Calculated properties

- Pb3STeSe in Cmcm, #63: DFT (r2SCAN) atomic volume 30.5 Å^3/atom
- BaIn2 in Imma, +0.75% biaxial strain in the (001) plane: WC calculated band gap Eg 0.00 eV
- HgBaS2 in R-3m, #166: PET-OMat-S (machine-learned potential) single-crystal elastic constant C44 1.52 GPa, Hill-averaged Poisson ratio 0.420
- Mg2Ni3W in P4/mmm, #123: DFT (LDA) single-crystal elastic constant C33 184.5 GPa, single-crystal elastic constant C44 103.6 GPa, Hill-averaged Poisson ratio 0.284, aggregate compressional wave velocity VP 5.316 km s⁻¹, speed of sound (shear waves, polycrystal) 2.921 km s⁻¹, elastic Debye temperature θD 413.4 K
- BaAu2GaGe in F222: DFT (r2SCAN) DOS near EF (about ±0.4 eV) 0.442 states/eV per atom
- Nb10ReNi in I4/mmm: DFT (PBEsol) (remark: without LO-TO splitting) highest phonon wavenumber at q = 0 (without LO–TO splitting) 245 1/cm
- ordered Mg2Sn0.5Si0.5O4 in F-43m, #216: DFT (LDA) electron band mass 0.34 m0
- Pt3FeB2 in Fmm2, #42, lattice fixed to that of FeNi3B2: optB88-vdW magnetic moment per atom 0.11 Bohr magnetons per atom
- CuV2CS2 in P3m1, #156: DFT (PBEsol) lowest ω_opt(Γ) (< 0 if imaginary) 98.86 1/cm
- BiAuOS in Cmme, #67: DFT (LDA) lowest ω_opt(Γ) (< 0 if imaginary) 27.38 1/cm
- Sr2BaO3 in Immm, #71: DFT (PBEsol) calculated Eg (direct) 2.401 eV
- ordered In0.5Ga0.5S in R3m, #160, uniaxially strained by +1% along [0001]: r²SCAN+D3(BJ) lowest ω_opt(Γ) (< 0 if imaginary) 19.66 1/cm
- IrLaGe in P-6m2, #187: PET-OMat-S (machine-learned potential) (remark: without LO-TO splitting) highest phonon wavenumber at q = 0 (without LO–TO splitting) 212 1/cm
- Cu2NiSn in P4/mmm: BLYP DOS near EF (about ±0.2 eV) 0.485 states/eV per atom, mean carrier speed at the Fermi energy 6.627 10⁵ m/s
- Al2Zn2Sr in I4/mmm, #139: r²SCAN+rVV10 atomic volume 20.1 Å^3/atom
- NiTaZrSi3 in Amm2, #38: DFT (r2SCAN) formation energy from the elements -0.47 eV atom⁻¹